Calculated properties

Cu2Ti (P6/mmm), Zr at the Ti position (ZrTi), site fraction 1/9 / PBEsol / substitution energy: 0.1 eV
CaPtF6 (R-3), Mg substituting for Ca, 1 in 4 / r2SCAN+D3(BJ)-ATM / substitution energy: 1.7 eV
Cd3Se3TeZn (Pm), In at the Zn position (InZn), site fraction 1/4 / r2SCAN / substitution energy: 1.2 eV
TeZn (P6422), Ir at the Zn position (IrZn), site fraction 1/12 / PBEsol (remark: doubtful) / substitution energy: 1.8 eV
Mg2O8Zr3 (C2/m), Sb at the Zr position (SbZr) (site 2 of 2), site fraction 1/6 / PBEsol / substitution energy: 6.9 eV
Bi4As2S3 (P-3m1), Ge substituting for As, 1 in 8 / SG4 (remark: doubtful: it includes the strain energy of another functional's geometry) / substitution energy: 1.1 eV
HgZnSe2 (I-42d), Bi substituting for Hg, 1 in 10 / r2SCAN+SOC / substitution energy: 1.5 eV
MgPt2Ga (I4/mmm), Li substituting for Mg, 1 in 8 / HSE06 / substitution energy: -0.1 eV
Zn2TiO4 (P4322), Se substituting for O (next to 1 Ti and 3 Zn), 1 in 16 / MACE-MPA-0 (machine-learned potential) / substitution energy: 3.8 eV
Fe4AlSi3 (P4/mmm), Sn substituting for Al, 1 in 4 / PET-OMat-S (machine-learned potential) / substitution energy: 2.8 eV
PPdSr (P63/mmc), S at the P position (SP), site fraction 1/8 / PBEsol (remark: doubtful) / substitution energy: -0.9 eV
Fe4ScTa (F-43m), Hf at the Ta position (HfTa), site fraction 1/4 / r2SCAN / substitution energy: -0.6 eV
Cu3KSe2 (C2/m), Mg at the Cu position (MgCu) (9-fold site), site fraction 1/18 / HSE06 (remark: doubtful: it includes the strain energy of another functional's geometry) / substitution energy: -0.2 eV
CaCu3S3 (R-3), Sr at the Ca position (SrCa), site fraction 1/8 / LDA (remark: doubtful: it includes the strain energy of another functional's geometry) / substitution energy: 0.2 eV
AlLiSi (F-43m), Sb at the Si position (SbSi), site fraction 1/16 / optB86b-vdW (remark: doubtful: it includes the strain energy of another functional's geometry) / substitution energy: 0.4 eV
AlCuSSe (I212121), Sn at the Al position (SnAl), site fraction 1/8 / PBEsol / substitution energy: 2.3 eV
ZrOsAs (P31m), Sb substituting for As (next to 6 Os and 3 Zr), 1 in 9 / MS-B86bl (remark: doubtful: it includes the strain energy of another functional's geometry) / substitution energy: 1.0 eV
Cu2Se4SnZn (I-42m), W at the Sn position (WSn), site fraction 1/4 / r2SCAN / substitution energy: 1.8 eV
Sr2Pd4PSb3 (P-4m2), Sn substituting for Sb (4-fold site), 1 in 12 / r2SCAN / substitution energy: 0.2 eV
GeS2 (P42/nmc), Sn at the Ge position (SnGe), site fraction 1/8 / PBEsol+D3 (remark: doubtful: it includes the strain energy of another functional's geometry) / substitution energy: 0.1 eV
H5K3Pd (P4/mbm), Ag at the K position (AgK) (10-fold site), site fraction 1/12 / HSE06 / substitution energy: 1.1 eV
La2LuO6Sc (P-6m2), S at the O position (SO) (next to 3 Lu), site fraction 1/24 / r2SCAN / substitution energy: 3.2 eV
Al2As3Ga2P (Amm2), Cd at the Al position (CdAl) (next to 2 As and 2 P), site fraction 1/8 / optB88-vdW (remark: doubtful: it includes the strain energy of another functional's geometry) / substitution energy: 1.8 eV
Chevrel-phase Mo3Te4, Cl at the Te position (ClTe) (3-fold site), site fraction 1/16 / r2SCAN / substitution energy: -1.1 eV
Al3CuPt2 (P-4m2), Cd at the Al position (CdAl) (next to 4 Pt), site fraction 1/12 / r2SCAN+rVV10 (remark: doubtful: it includes the strain energy of another functional's geometry) / substitution energy: 1.4 eV
AuBa2In4Pd3 (C222), La at the Ba position (LaBa), site fraction 1/6 / PBEsol / substitution energy: -0.2 eV
PTa (I41md), Mn at the Ta position (MnTa), site fraction 1/18 / optB88-vdW (remark: doubtful: it includes the strain energy of another functional's geometry) / substitution energy: 1.9 eV
Cu2S4SiZn (Pmn21), I at the S position (IS) (site 2 of 3), site fraction 1/16 / HSE06 / substitution energy: 2.9 eV
CCdN2 (R-3m), Pb at the Cd position (PbCd), site fraction 1/13 / r2SCAN / substitution energy: 0.6 eV
Ta4Ir (I4/m), Co substituting for Ir, 1 in 5 / r2SCAN / substitution energy: 1.9 eV
Al2S3 (R-3), Si at the Al position (SiAl) (site 2 of 3), site fraction 1/16 / LDA (remark: doubtful: it includes the strain energy of another functional's geometry) / substitution energy: 2.5 eV
AsC2SnTa4 (P-6m2), W at the Ta position (WTa) (site 1 of 2), site fraction 1/16 / r2SCAN / substitution energy: 1.6 eV